Simulation summary

intermetallic YNiCuCd in R3m by TASK => density of states within about 0.4 eV of the Fermi level 0.532 states/eV per atom
SbTeSe in C2/m by GGA-PBEsol (remark: doubtful: the gap is so narrow that the bands may be inverted) => electron effective mass 0.15 electron masses
Ca3MgC in Pm-3m by GGA-PBEsol => density of states within about 0.4 eV of the Fermi level 0.973 states/eV per atom, shear modulus (Hill average) 19.41 GPa, Young's modulus (Hill average) 50.01 GPa, elastic constant C11 83.89 GPa, elastic constant C12 17.15 GPa, elastic constant C44 13.29 GPa
Ta2Zr2In2AlGa in P4mm, superlattice with 2/2 periodicity by PET-OMAD-S (machine-learned potential) => volume 18.6 Å³ per atom
ordered YSn0.5Ge0.5 in C2/m, superlattice with 4/4 periodicity by r²SCAN => density 6.102 g/cm³, mean distance to the nearest neighbour 2.903 Å, lattice constant a 11.10 Å, lattice constant b 4.385 Å, lattice constant c 16.51 Å, β of the conventional cell 90.14 °
Ba2Sr2AgAuO4F2 in Cm, 2 + 2 superlattice by r²SCAN => formation energy -2.51 eV per atom
B2 cobalt aluminide by PBEsol+DMFT => largest lasting moment of a d shell in the paramagnet 0.133 μB, largest instantaneous moment of a d shell 1.314 μB, mass enhancement of the quasiparticles 1.385
BiSeCl (bismuth selenochloride) in P6_3mc by r²SCAN+D3(BJ) => bulk modulus 24 GPa
intermetallic Y3ZrIr4 in P4/mmm by r²SCAN => density of states within about 0.4 eV of the Fermi level 0.425 states/eV per atom
Nb5RuSiGe in Pmm2, superlattice with 1/1 periodicity by r²SCAN => density of states within about 0.4 eV of the Fermi level 0.493 states/eV per atom
HfNbPt2Si2 in Pmn21 by LDA (VWN) => density of states within about 0.4 eV of the Fermi level 0.467 states/eV per atom
ScCoBC in Pmm2, 2 + 2 superlattice by WC (remark: doubtful: it includes the strain energy of another functional's geometry) => formation energy -0.35 eV per atom